r²SCAN+rVV10//rev-vdW-DF2 gives the reaction CoCp(CO)2* → CoCp(CO)* + CO* on Si-terminated CoSi2(111) precovered with 8.1 H per nm² (1.49 nm² cell) (remark: the same calculation in rev-vdW-DF2 missed its lab check on clean surfaces' barriers; the layer has a lower arrangement that the search missed; it binds differently on the clean surface) an energy of the transition state less that on the clean surface, both relative to the gas of 0.01 eV.
RPBE//rev-vdW-DF2 predicts that SiHCl3* scission to SiCl3* + H* on Si-terminated PtSi (011) (axis convention b < a < c) precovered by 17.7 Pt nm⁻² (1.58 nm² cell) (remark: the clean surface was searched harder than the layer; the saddle is mainly another motion than the bond's breaking; it binds differently on the clean surface) has an energy of the transition state less that on the clean surface, both relative to the gas of -0.23 eV.
RPBE//rev-vdW-DF2 predicts that H loss from adsorbed HCOOH to give HCOO* and H* on Ru(0001) after preadsorption of 1.3 C5H5 per nm² (1.59 nm² cell) (remark: the clean surface's cell may differ in width) has an energy of the transition state less that on the clean surface, both relative to the gas of -0.03 eV.
r²SCAN+rVV10//rev-vdW-DF2 gives H loss from adsorbed N2H4 to give NH2NH* and H* on Rh(111) after preadsorption of 1.3 C5H5 per nm² (1.57 nm² cell) (remark: the same calculation in rev-vdW-DF2 missed its lab check on clean surfaces' barriers; the slab's lower magnetic state isn't used; the clean surface's cell may differ in width) an energy of the transition state less that on the clean surface, both relative to the gas of 0.18 eV.
RPBE//rev-vdW-DF2 gives the reaction Ti(CH3)Cl3* → Ti(CH2)Cl3* + H* on Si-terminated C54-TiSi2(111) precovered with 3.7 N(CH3)2 per nm² (1.36 nm² cell) (remark: the barrier may be far too high, as the path may not begin at the reactant's lowest pose; it binds differently on the clean surface) an energy of the transition state less that on the clean surface, both relative to the gas of 1.48 eV.
optB88-vdW//rev-vdW-DF2 predicts that the reaction Ru(chd)(CO)3* → Ru(CO)3* + chd* on Al-terminated RuAl(100) precovered with 14.9 Al per nm² (1.61 nm² cell, chd: 1,3-cyclohexadiene) (remark: the same calculation in rev-vdW-DF2 missed its lab check on clean surfaces' barriers; the layer is metastable; the clean surface's value is doubtful; DFT didn't follow the whole path; it binds differently on the clean surface) has an energy of the transition state less that on the clean surface, both relative to the gas of -0.26 eV.
r²SCAN+rVV10//rev-vdW-DF2 predicts that the reaction Ni(dmap)2* → Ni(CH3N(CH3)CH2C(CH3)O)(dmap)* + H* on Ni/Si-terminated NiSi(111) precovered with 2.6 N(CH3)2 per nm² (1.54 nm² cell, dmap: 1-dimethylamino-2-propoxide) (remark: the same calculation in rev-vdW-DF2 missed its lab check on clean surfaces' barriers; the layer rearranges into a higher form than its reference, and a lower one may exist; a lower path, on which other bonds change too, may exist; the clean surface was searched harder than the layer) has an energy of the transition state less that on the clean surface, both relative to the gas of 2.32 eV.
r²SCAN+rVV10//rev-vdW-DF2 gives the decomposition of surface-bound SiH2I2 to surface-bound SiH2I and I on Si-terminated TaSi2(10-12) bearing an I precoverage of 6.5 per nm² (1.53 nm² cell) (remark: the same calculation in rev-vdW-DF2 missed its lab check on clean surfaces' barriers; the barrier may be far too high, as the path may not begin at the reactant's lowest pose; the layer rearranges into a higher form than its reference, and a lower one may exist; the search may have missed a lower arrangement of the layer; it binds differently on the clean surface) an energy of the transition state less that on the clean surface, both relative to the gas of 3.08 eV.